DFT results

GdMg5Pt2 [Immm]
functional: r2SCAN
net magnetization: 0.0 μB/atom

Pu3Ru2In [P4/mmm]
functional: PBE
crystallographic density Dx: 13.40 g/cm^3
energy relative to competing phases: 8 meV per atom
cohesive energy: 4.48 eV atom⁻¹
electronic DOS g(EF): 2.57 per eV per atom

U3ZrN4Se2 [P-3m1]
functional: r2SCAN
remark: the crystal is unstable
energy released on reaction with ice: 1.20 eV per molecule

LiFeMo2O8 [P-1]
functional: r²SCAN+U
heat of formation: -2.0 eV atom⁻¹

ordered LiGa0.5Al0.5S2 [I-4]
functional: PBE
computed lowest direct bandgap: 3.37 eV

Ta8CoTe [C2/m]
functional: r²SCAN+rVV10
heat of formation: 0.0 eV atom⁻¹

Th4ZnAl3 [Pm]
functional: r2SCAN
average volume per atom: 26 Å^3/atom

BaThTi2O6 [Pmc2_1]
functional: r²SCAN+U
net magnetization: 0.0 μB/atom

Pb4Mn3AlO4(BO3)4 [P-1]
functional: r²SCAN+U
heat of formation: -2.2 eV atom⁻¹

Co6ZnGa [Fm-3m]
functional: r2SCAN
net magnetization: 1.3 μB/atom

MnPdAu [Cmmm]
functional: r2SCAN
crystallographic density Dx: 12.63 g/cm^3
energy relative to competing phases: 16 meV per atom
cohesive energy: 3.98 eV atom⁻¹
electronic DOS g(EF): 0.20 per eV per atom

Mg7ZrAu8 [Pm-3m]
functional: r2SCAN
heat of formation: -0.6 eV atom⁻¹